According to r²SCAN+rVV10 shifted to the HSE06 gap, K5NaO2Se (P4/mmm) has a computed absorption onset relative to the band gap of 0.06 eV, a direct absorption onset at α = 10 μm⁻¹ of 2.71 eV, a direct contribution to the absorption coefficient at 589 nm of 2.5 per μm and a limiting efficiency of a 0.5-micrometre-thick solar cell based on the direct absorption spectrum of 21.2 %. According to r²SCAN, monoclinic Ca₂Pd₂Sr (C2/c, No. 15) has a spectral width of the indefinite-permittivity range of 0.00 eV and a mean interband ε″ (800–2500 nm) of 30.